Calculated properties

Formula; Space group; System; Method; Remark; Result
C2H6Se6; P21/c; -1.5% uniaxial strain along [010]; rVV10; -; "direction-averaged hole mass mh (harmonic mean) 1.674 m_e; strain energy 0.159 meV/atom; uniaxial tensile stress (negative in compression) -0.182 GPa"
YMn2C2; I4/mmm; no spin; r2SCAN; -; "D(E) averaged from about 0.4 eV below to about 0.4 eV above EF 0.829 states/eV per atom; energy relative to the FM-initialized state 213.1 meV per Mn atom"
LaSiNbO6; P-31c; -; r2SCAN; -; "Hill shear modulus 63.86 GPa; VRH-averaged elastic modulus E 169.7 GPa; c11 313.7 GPa; c12 152.2 GPa; c13 102.4 GPa"
AlSCl; P21/m; -; HSE06+D3(BJ); -; average volume per atom 23.3 Å3/atom
ZrTi5S8; Cmmm; -1.5% uniaxial strain along [001]; PBEsol; doubtful; strain energy 1.939 meV/atom
Pb3Cd2S3Se2; R-3m; -; LDA (VWN)+SOC; doubtful; average electron effective mass 0.15 m_e
RhCaSr2S6; P21/c; -; r2SCAN+rVV10; -; average volume per atom 22.2 Å3/atom
Sn6AuCu3; R-3m; -2% uniaxial strain along [0001]; PBEsol; -; "D(E) averaged from about 0.2 eV below to about 0.2 eV above EF 0.401 states/eV per atom; strain energy 2.049 meV/atom; uniaxial tensile stress (negative in compression) -1.582 GPa"